DFT results

Formula  System  Functional  Remark  Result
the gas-phase reaction Nb(OEt)5 + HF → NbF(OEt)4 + EtOH  -  ωB97M-V//PBE0-D3(BJ)  not checked against measurements; the reactants first form a complex; a lower saddle may have been missed; the barrier from the reactants' complex may be much higher  ΔH^‡ at 298 K for one step, referenced to isolated reactants -34.6 kJ/mol; Gibbs free energy of activation at 298 K and 1 bar (one step, relative to separated reactants) 13 kJ/mol; Gibbs free energy of activation at 500 K and 1 bar (one step, relative to separated reactants) 45 kJ/mol; Gibbs free energy of activation at 700 K and 1 bar (one step, relative to separated reactants) 77 kJ/mol
amorphous InGaZnO4 of low density (5.24 g/cm³)  In atom (neighbours O at 2.00, 2.03, 2.15 and 2.20 Å; nearest metal Zn at 3.11 Å; 2.33 Å from the defect) at an O vacancy (charge +2; the missing O was bonded to 1 In, 1 Ga and 1 Zn; nearest metals In at 2.3 Å, Zn at 2.4 Å, Ga at 2.8 Å, In at 3.1 Å and Ga at 3.4 Å)  HSE06 ΔSCF on r2SCAN geometries  not checked against measurements; a learned potential made the glass; without the cell's charged background, about 0.2 eV higher per unit of positive charge  In 3d core-level shift (CLS) from the mean In binding energy in the pristine film 1.33 eV
amorphous HfO2 bearing 6.7 OH groups per square nanometer  surface Hf atom (bonded to 6 O, and to N of the adsorbate; 3.8 Å below the adsorbate-free surface's top heavy atom) beside intact adsorbed benzotriazole, 0.84 nm⁻² coverage  HSE06 ΔSCF on r2SCAN+rVV10 geometries  its lab check passed, but had no case like this; one small patch, and a learned potential made the glass; its calibration, in a metal, may not carry over; less sure for a transition metal in a compound  Hf 4f7/2 binding energy (referenced to the vacuum level of the adsorbate-free surface, calibrated to one measured line) 20.25 eV
monoclinic (P21/c) ZrO2 with La on 12.5% of the cation sites and compensating vacancies on 3.12% of the O sites, with the dopants filling adjacent cation planes in turn, normal to the polar phase's a axis  Zr28La4O62 periodic cell, no epitaxial constraint, relaxed lattice  HSE06  not checked against measurements  shortest edge length of the pseudo-cubic unit cell 5.220 Å; intermediate-length cell edge in the pseudocubic setting 5.222 Å; longest pseudocubic axis 5.378 Å